DFT results

Si(111):H with one H on every atop site, band of the C-H stretch of CH2 bonded to C and N (the lower in wavenumber of 2 such; 3 modes per cell) at the reacting site after the step Si-H* + Hf(NEtMe)4 → Si-Hf(NEtMe)3* + HNEtMe, cell area 1.2 nm²
functional: GGA-PBEsol
remark: the product may have lower forms
d_avg of the bonds involved in the stretching mode: 1.113 Å

α-cristobalite SiO2(101) slab bearing 4.9 single silanols (≡Si-OH) per square nanometer of surface, band of the antisymmetric Si-O stretch of O bonded to two Si (one mode per cell) at the reacting site after the step O-SiH3* + H2O → O-SiH2(OH)* + H2 (earlier: SiH3(NiPr2) binds at O-H and loses NiPr2 as HNiPr2), cell area 1.6 nm²
functional: r²SCAN+rVV10
remark: the product may have lower forms
d_avg of the bonds involved in the stretching mode: 1.613 Å
Cartesian force constant of the bonded pair projected onto the bond axis: 27.3 eV/Å²

β-Si3N4(0001) covered with NH2 (6.0 nm⁻²) and NH (6.0 nm⁻²), band of the Si-N stretch of NH2 bonded to Hf and Si (mixed with the motion of the slab's own bonds; 4 modes per cell) at the reacting site after the step N-HfCl3* + NH3 → N-HfCl2(NH2)* + HCl (earlier: HfCl4 binds at N-H and loses Cl as HCl), cell area 1.5 nm²
functional: r²SCAN+rVV10
remark: the product may have lower forms
d_avg of the bonds involved in the stretching mode: 1.757 Å
Cartesian force constant of the bonded pair projected onto the bond axis: 16.7 eV/Å²

Ge(100)-(2×1), with one OH and one H on each dimer, and every OH on the same side of the row, band of the Ge-O stretch of O bonded to Ge and Mo (mixed with the skeletal bend at Mo bonded to Cl and three O; one mode per cell) at the reacting site after the step O-H* + MoO2Cl2 → O-MoO2Cl* + HCl, 1.3 nm² cell
functional: rev-vdW-DF2
remark: the product may have lower forms
d_avg of the bonds involved in the stretching mode: 1.858 Å

clean Si0.5Ge0.5(001)-2×1, band of the antisymmetric As-H stretch of AsH2 bonded to Si (one mode per cell) at the reacting site after the step AsH3(g) → AsH2* + H* (at the two atoms of one dimer (bare Si and bare Si)), 2.5 nm² cell
functional: rev-vdW-DF2
remark: the product may have lower forms
d_avg of the bonds involved in the stretching mode: 1.539 Å

clean Si0.75Ge0.25(001)-2×1, band of the Si-Si stretch of SiH3 bonded to Si (mixed with the motion of the slab's own bonds; one mode per cell) at the reacting site after the step SiH4(g) → SiH3* + H* (at the two atoms of one dimer (bare Si and bare Si)), cell area 2.4 nm²
functional: rev-vdW-DF2
remark: the product may have lower forms
d_avg of the bonds involved in the stretching mode: 2.345 Å

hydroxylated m-ZrO2(-111) surface at a bridging OH coverage of 4.5 nm⁻², band of the antisymmetric Si-C stretch of CH3 bonded to Si (mixed with the rock of CH3 bonded to Si; one mode per cell) at the reacting site after the step O-H* + SiMe3(NMe2) → O-SiMe3* + HNMe2, cell area 1.3 nm²
functional: GGA-PBEsol
remark: the product may have lower forms
d_avg of the bonds involved in the stretching mode: 1.874 Å

fluorinated α-Al2O3(0001), with 15.3 bridging F per nm², band of the antisymmetric Al-F stretch of F bonded to two Al (mixed with the motion of the slab's own bonds; skeletal bend at Al bonded to three F and three O; the lower in wavenumber of 2 such; 8 modes per cell), 1.4 nm² cell
functional: rev-vdW-DF2
d_avg of the bonds involved in the stretching mode: 1.832 Å

(10-10) face of AlN whose topmost Al atoms each carry one NH2 and whose topmost N atoms each carry one H, band of the N-H stretch of hydrogen-bonded NH bonded to three Al (one mode per cell) at the reacting site after the step N-H* + SiMe3(NMe2) → N-SiMe3* + HNMe2, cell area 0.9 nm²
functional: r²SCAN+rVV10
remark: the product may have lower forms
d_avg of the bonds involved in the stretching mode: 1.033 Å
Cartesian force constant of the bonded pair projected onto the bond axis: 34.6 eV/Å²
hydrogen-bonded H···N separation: 2.13 Å

amorphous HfO2 slab bearing 6.7 OH per square nanometer of surface, band of the antisymmetric Hf-O stretch of OH bonded to two Hf (one mode per cell), cell area 1.2 nm²
functional: rev-vdW-DF2
remark: one small patch, and a learned potential made the glass
d_avg of the bonds involved in the stretching mode: 2.078 Å

ZB ZnS(110) at a coverage of 1 H2S per top-layer Zn (2/3 as H2S*, 1/3 as SH* + H*), band of the S-H stretch of SH2 bonded to Zn (the 6th highest in wavenumber of 6 such; one mode per cell), cell area 1.2 nm²
functional: GGA-PBEsol
d_avg of the bonds involved in the stretching mode: 1.424 Å

bare Ru(0001), band of the antisymmetric C-H stretch of CH3 bonded to Ru and Si (2 modes per cell) at the reacting site before the step Cl* + SiMe3* → SiMe3Cl (earlier: SiMe3Cl dissociates at its bond to Cl), 1.0 nm² cell
functional: r²SCAN+rVV10
d_avg of the bonds involved in the stretching mode: 1.094 Å
Cartesian force constant of the bonded pair projected onto the bond axis: 30.3 eV/Å²